Computed values

rhombohedral Ge1 Hf2 Sb1 (space group #160), Ga replacing Sb (Ga_Sb), 1-in-13 replacement by r2SCAN meta-GGA => substitution energy 1.62 eV
rhombohedral In3 Te4 (space group #166), Ti replacing In (Ti_In) (site 2 of 2), 1-in-12 replacement by PET-OMAD-S (machine-learned potential) (remark: doubtful: it includes the strain energy of another functional's geometry) => substitution energy -0.75 eV
TiNbWAl9 (space group Cm), Hf substituting for Nb, 1 in 5 by DFT (PBEsol) => substitution energy 0.18 eV
trigonal La3 Ni1 Pd2 Sn3 (space group #157), Sb replacing Sn (Sb_Sn), 1-in-9 replacement by N12 (remark: doubtful: it includes the strain energy of another functional's geometry) => substitution energy -0.02 eV
In4Ga2N3As3 (space group P3m1), Cd substituting for In (site 4 of 4), 1 in 16 by vdW-DF3-opt2 (remark: doubtful: it includes the strain energy of another functional's geometry) => substitution energy 0.20 eV
cubic Mo1 V4 Zr1 (space group #216), Ta replacing vanadium (Ta_V), 1-in-16 replacement by HSE06 hybrid DFT => substitution energy 0.26 eV
rhombohedral Sb3 Sn1 (space group #166), Al replacing Sb (Al_Sb), 1-in-24 replacement by vdW-DF-C09 (remark: doubtful: it includes the strain energy of another functional's geometry) => substitution energy 0.37 eV
Cs2Hg3Sn2S8 (space group P-1), Ga substituting for Hg (3-fold site), 1 in 6 by DFT (PBEsol) => substitution energy -0.53 eV
La2AgP2O (space group C2/m), Cd substituting for Ag, 1 in 6 by r2SCAN+SOC => substitution energy 0.53 eV
orthorhombic Cd3 Mg1 O8 Sn2 (space group #44), In replacing Sn (In_Sn), 1-in-4 replacement by DFT-LDA (remark: doubtful: it includes the strain energy of another functional's geometry) => substitution energy 1.54 eV
cubic In1 Pd1 (space group #221), Sc replacing In (Sc_In), 1-in-16 replacement by WC (remark: doubtful: it includes the strain energy of another functional's geometry) => substitution energy -1.47 eV
Hf2PdAg3 (space group P4mm), Cu substituting for Pd, 1 in 4 by r2SCAN meta-GGA => substitution energy 1.28 eV